elemental silicon, V_Si–Sn_Si, charge -1, spin 1/2, about C2h symmetry, nucleus: Si with 4 Si at 2.35 to 2.36 Å, 3.89 Å from the atom with the most spin, mean of 4 alike by HSE (remark: sensitive to the k-mesh) -> integrated spin magnetization in the atom's Voronoi volume 0.016 electrons, s contribution to the site's PAW-sphere spin magnetisation 0.001 electrons, p contribution to the site's PAW-sphere spin magnetisation 0.006 electrons
4H-SiC (P63mc), interstitial O next to interstitial O, 4H polytype, charge -1, spin 1/2, about C1 symmetry, nucleus: Si with 2 O at 1.63 to 1.75 Å and 3 C at 1.87 to 1.95 Å, 1.95 Å from the atom with the most spin by PBEsol on HSE06 geometries (remark: this charge is never the stable one) -> integrated spin magnetization in the atom's Voronoi volume 0.016 electrons
monoclinic hafnium(IV) oxide (P2₁/c, no. 14), Fᵢ–F_O, charge -1, spin 1/2, on the O site with 3 Hf at a mean 2.08 Å, about C1 symmetry, nucleus: Hf with 7 O at 2.07 to 2.30 Å, 3.27 Å from the atom with the most spin by r2SCAN on HSE06 geometries -> integrated spin magnetization in the atom's Voronoi volume 0.173 electrons